Formula, Symmetry, Theory, Result
ordered NbWAs1.5P2.5, "Cm, #8", PET-OMat-S (machine-learned potential), lowest optical phonon at the zone centre (negative if imaginary) 80.17 cm⁻¹
Pb2ZrSnO6, "Amm2, #38", MACE-MPA-0 (machine-learned potential), formation energy -2.06 eV per atom